DFT results

| Crystal | Symmetry | Theory | Result |
|---|---|---|---|
| TiNb<sub>3</sub>Sn<sub>2</sub>B<sub>2</sub> | P3m1 | r2SCAN | principal component of the electric field gradient at the titanium site 2.24 ×10²¹ V/m²; Ti quadrupolar asymmetry parameter η<sub>Q</sub> 0.00; Ti quadrupolar coupling magnitude 13.4 MHz; highest pure quadrupole resonance frequency of titanium 2.87 MHz |
| K<sub>2</sub>Cu<sub>3</sub>As<sub>4</sub>O<sub>12</sub> | C2/m | r2SCAN shifted to the HSE06 gap | direct optical absorption onset E<sub>onset</sub> at 1 μm⁻¹ 3.68 eV; theoretical offset of the absorption onset above the band gap 0.10 eV; direct optical absorption onset E<sub>onset</sub> at 10 μm⁻¹ 3.94 eV; α at 589 nm (direct transitions only) 0.00 per μm; ideal solar conversion efficiency of a 0.5 micron thick PV cell without phonon-assisted absorption 0.5 % |
| Sr<sub>2</sub>CaBiO<sub>6</sub> | P2<sub>1</sub>/c | r2SCAN | density of states at the Fermi level 0.48 per eV per atom |
| La<sub>5</sub>RhZn<sub>2</sub> | Pbam | r2SCAN | optical dielectric constant (real part, 633 nm) -6.0; ε″(633 nm) 19 |
| Ba<sub>2</sub>Ag<sub>3</sub>GaGe<sub>4</sub> | P-4m2 | r2SCAN | volume 23.0 Å3/atom |
| Cs<sub>4</sub>FeO<sub>3</sub> | P-1 | r2SCAN+U+rVV10 | electron band mass 0.50 m0 |
| C<sub>9</sub>H<sub>18</sub>ClN | P2<sub>1</sub> | r2SCAN+rVV10 | Cl 3p orbital occupancy per atom 5.7; DOS-weighted average of E − E<sub>VBM</sub> over occupied Cl 3p states -0.14 eV |
| NiSeS | P3m1 | r2SCAN+rVV10 | interband ε<sub>2</sub> at 0.5 eV 29; interband ε<sub>2</sub> at 0.75 eV 34; interband ε<sub>2</sub> at 1 eV 33; interband ε<sub>2</sub> at 1.25 eV 30; interband ε<sub>2</sub> at 1.5 eV 28; interband ε<sub>2</sub> at 2 eV 24 |